Computed values

With r²SCAN, we obtain for a Ga atom (bonded to 4 O; 3.85 Å from the defect) at interstitial H (charge -1; as H on metal; nearest metals Zn at 1.8 Å, Zn at 2.0 Å, Ga at 2.0 Å, Ga at 2.8 Å and Zn at 3.1 Å) in amorphous InGaZnO4 (cooled at 3 K/ps) (remark: such values missed their lab check; a learned potential made the glass; usually not the lowest form at this charge) a quadrupole coupling C_Q of ⁷¹Ga of 12.0 MHz and a field-gradient asymmetry η of 0.78.